Computed values

A surface Ti atom (bonded to 5 N, and to F of the adsorbate; 0.1 Å below the adsorbate-free surface's top heavy atom; one of 4 alike) beside the adsorbed product of the step WF5* → WF4* + F* (earlier: WF6 dissociates at its bond to F) on clean TiN(100) surface (coverage 0.86 per nm²) was studied in RPBE ΔSCF on r²SCAN+rVV10 geometries (remark: its lab check passed, but had no case like this; its calibration, in a metal, may not carry over; the product may have lower forms), where its Ti 2p3/2 core-level binding energy relative to EF (calibrated against one experimental peak) equals 454.82 eV. Within HSE06 ΔSCF on r²SCAN+rVV10 geometries, a Ti atom (in F2HOTi; bonded to 2 F and O, and to 2 O of the surface) of the adsorbed product of the step O-TiF3* + H2O → O-TiF2(OH)* + HF (earlier: TiF4 binds at O-H and loses F as HF) on hydroxylated anatase TiO₂ (001) facet with 4.7 singly coordinated OH groups per nm² (coverage 0.78 per nm²) (remark: its lab check passed, but had no case like this; the real surface's full reconstruction is left out; its calibration, in a metal, may not carry over; the product may have lower forms; less sure, as electrons probably drifted into a level that the hole pulls down; less sure for a transition metal in a compound) is found to have a Ti 2p3/2 core-level binding energy (CLBE, from the surface's pre-adsorption vacuum level, aligned to one measured peak) of 464.13 eV.